HISS gives an O vacancy near the interface of amorphous HfO2 on amorphous In2O3 (6.5 Å into the amorphous In2O3 from interface 2, at a site bonded to 4 In) (remark: one site in one model; a metastable level in HSE06; the glass itself may hold the carrier; not converged with the cell's size; the same calculation in HSE06 missed its lab check) an ε(+1/0) − E_VBM, a-In2O3 of 2.65 eV.